DFT results

Cr2Ni3Rh4 (space group C2/m) by DFT-r2SCAN -> magnetic moment at the Cr site 2.66 μB